Calculated properties

kotulskite (palladium monotelluride) (P6₃/mmc, hexagonal), ε_biax = +0.5% in the (0001) plane
functional: WC
DOS near EF (about ±0.2 eV): 0.526 states/eV per atom
Fermi-surface average of vF: 5.735 10⁵ m/s

IrTaO₄ (I4₁md, tetragonal)
functional: r²SCAN
remark: without LO-TO splitting
ω_max(Γ): 842 1/cm

NbPtAl₂ (P4/mmm, tetragonal), +1.5% [001] uniaxial strain
functional: HISS
remark: without LO-TO splitting
ω_max(Γ): 350 1/cm

CaAg₄P₂ (Cmmm, orthorhombic), at p = 10 GPa
functional: TPSS
DOS near EF (about ±0.2 eV): 0.239 states/eV per atom